Calculated properties

Within binary-encounter-Bethe (BEB) theory on G0W0 levels//ωB97X-D3(BJ), gaseous MnBr3 (name: manganese tribromide) (remark: not checked against measurements) is found to have an electron-impact total ionization cross section (TICS) at 12 eV of 0.654 Å², an electron-impact total ionization cross section (TICS) at 15 eV of 3.40 Å², an electron-impact total ionization cross section (TICS) at 20 eV of 7.39 Å², an electron-impact total ionization cross section (TICS) at 30 eV of 12.1 Å², an electron-impact total ionization cross section (TICS) at 50 eV of 15.5 Å² and an electron-impact total ionization cross section (TICS) at 70 eV of 15.8 Å².
The O–O complex (O(C)–O(C)) in cubic diamond (C) (charge -1, spin 1/2, about Cs symmetry, nucleus: C with 4 C at 1.49 to 1.55 Å, 1.49 Å from the atom with the most spin) was studied in PBEsol on HSE06 geometries, where its isotropic HFCC for ¹³C equals -11.9 MHz, its dipolar ¹³C hyperfine coupling constant T (A∥ = a_iso + 2T) equals 0.88 MHz and its Voronoi spin population of the atom equals 0.002 electrons.